formula, system, functional, remark, result
an isolated pair of neutral Ar and Sn atoms, "lowest electronic state found, the interaction energy over the bare nuclei's repulsion", scalar-relativistic r²SCAN, not checked against measurements, screening function φ(0.6 Å) 0.0444; screening function φ(0.7 Å) 0.0307; screening function φ(0.8 Å) 0.0215; screening function φ(0.9 Å) 0.0156; screening function φ(1 Å) 0.0116; screening function φ(1.1 Å) 0.00877
an isolated pair of neutral Kr and La atoms, "lowest electronic state found, the interaction energy over the bare nuclei's repulsion", scalar-relativistic r²SCAN, not checked against measurements; r2SCAN's free La atom has a configuration that isn't the lowest in CCSD(T), screening function φ(3 Å) 1.9e-05; screening function φ(3.25 Å) 6.42e-06; screening function φ(3.5 Å) 1.66e-06
isolated system of one neutral potassium atom and one neutral scandium atom, "lowest-energy state found, ratio of the interatomic potential to the unscreened nuclear repulsion", scalar-relativistic r²SCAN, not checked against measurements, screening function φ(1.8 Å) 0.00160; screening function φ(2 Å) 0.000869; screening function φ(2.2 Å) 0.000460; screening function φ(2.4 Å) 0.000207; screening function φ(2.6 Å) 3.14e-05; screening function φ(2.8 Å) -9.13e-05
isolated system of one neutral carbon atom and one neutral technetium atom, "lowest-energy state found, ratio of the interatomic potential to the unscreened nuclear repulsion", scalar-relativistic r²SCAN, not checked against measurements; r2SCAN's free Tc atom has a configuration that isn't the lowest in CCSD(T), screening function φ(1.3 Å) -0.000397; screening function φ(1.4 Å) -0.00154
isolated system of one neutral zirconium atom and one neutral silver atom, "lowest-energy state found, ratio of the interatomic potential to the unscreened nuclear repulsion", scalar-relativistic r²SCAN, not checked against measurements, screening function φ(0.7 Å) 0.0240; screening function φ(0.8 Å) 0.0163; screening function φ(0.9 Å) 0.0109; screening function φ(1 Å) 0.00745
isolated system of one neutral argon atom and one neutral cesium atom, "lowest-energy state found, ratio of the interatomic potential to the unscreened nuclear repulsion", scalar-relativistic r²SCAN, not checked against measurements, screening function φ(0.25 Å) 0.178; screening function φ(0.3 Å) 0.140; screening function φ(0.35 Å) 0.110; screening function φ(0.4 Å) 0.0886; screening function φ(0.45 Å) 0.0727; screening function φ(0.5 Å) 0.0607
an isolated pair of neutral B and Cs atoms, "lowest electronic state found, the interaction energy over the bare nuclei's repulsion", scalar-relativistic r²SCAN, not checked against measurements, screening function φ(0.2 Å) 0.266; screening function φ(0.25 Å) 0.207; screening function φ(0.3 Å) 0.164; screening function φ(0.35 Å) 0.133; screening function φ(0.4 Å) 0.111; screening function φ(0.5 Å) 0.0781
isolated system of one neutral scandium atom and one neutral thallium atom, "lowest-energy state found, ratio of the interatomic potential to the unscreened nuclear repulsion", scalar-relativistic r²SCAN, not checked against measurements, screening function φ(0.7 Å) 0.0213; screening function φ(0.8 Å) 0.0146; screening function φ(0.9 Å) 0.0103
isolated system of one neutral krypton atom and one neutral zirconium atom, "lowest-energy state found, ratio of the interatomic potential to the unscreened nuclear repulsion", scalar-relativistic r²SCAN, not checked against measurements; r2SCAN's free Zr atom has a configuration that isn't the lowest in CCSD(T), screening function φ(2.8 Å) 1.43e-05; screening function φ(3 Å) 9.4e-07
isolated system of one neutral iron atom and one neutral indium atom, "lowest-energy state found, ratio of the interatomic potential to the unscreened nuclear repulsion", scalar-relativistic r²SCAN, not checked against measurements, screening function φ(2.2 Å) -0.000126; screening function φ(2.4 Å) -0.000213
isolated system of one neutral lithium atom and one neutral gold atom, "lowest-energy state found, ratio of the interatomic potential to the unscreened nuclear repulsion", scalar-relativistic r²SCAN, not checked against measurements, screening function φ(0.9 Å) 0.0134; screening function φ(1 Å) 0.00936; screening function φ(1.1 Å) 0.00642; screening function φ(1.2 Å) 0.00428; screening function φ(1.3 Å) 0.00270; screening function φ(1.4 Å) 0.00152
isolated system of one neutral krypton atom and one neutral tellurium atom, "lowest-energy state found, ratio of the interatomic potential to the unscreened nuclear repulsion", scalar-relativistic r²SCAN, not checked against measurements, screening function φ(2.2 Å) 0.000223; screening function φ(2.4 Å) 0.000143; screening function φ(2.6 Å) 0.000117; screening function φ(2.8 Å) 6.54e-05; screening function φ(3 Å) 3.4e-05; screening function φ(3.25 Å) 1.32e-05
isolated system of one neutral hydrogen atom and one neutral aluminum atom, "lowest-energy state found, ratio of the interatomic potential to the unscreened nuclear repulsion", scalar-relativistic r²SCAN, not checked against measurements, screening function φ(0.05 Å) 0.732; screening function φ(0.07 Å) 0.661; screening function φ(0.1 Å) 0.573; screening function φ(0.125 Å) 0.509; screening function φ(0.15 Å) 0.452; screening function φ(0.2 Å) 0.358
isolated system of one neutral carbon atom and one neutral tin atom, "lowest-energy state found, ratio of the interatomic potential to the unscreened nuclear repulsion", scalar-relativistic r²SCAN, not checked against measurements, screening function φ(0.15 Å) 0.342; screening function φ(0.2 Å) 0.267; screening function φ(0.25 Å) 0.209; screening function φ(0.3 Å) 0.164; screening function φ(0.35 Å) 0.132; screening function φ(0.4 Å) 0.108
isolated system of one neutral neon atom and one neutral scandium atom, "lowest-energy state found, ratio of the interatomic potential to the unscreened nuclear repulsion", scalar-relativistic r²SCAN, not checked against measurements, screening function φ(0.125 Å) 0.434; screening function φ(0.15 Å) 0.380; screening function φ(0.2 Å) 0.293; screening function φ(0.25 Å) 0.229; screening function φ(0.3 Å) 0.184; screening function φ(0.35 Å) 0.152
an isolated pair of neutral O and Sr atoms, "lowest electronic state found, the interaction energy over the bare nuclei's repulsion", scalar-relativistic r²SCAN, not checked against measurements, screening function φ(1 Å) 0.00958; screening function φ(1.1 Å) 0.00593; screening function φ(1.2 Å) 0.00348; screening function φ(1.3 Å) 0.00177; screening function φ(1.4 Å) 0.000513; screening function φ(1.5 Å) -0.000426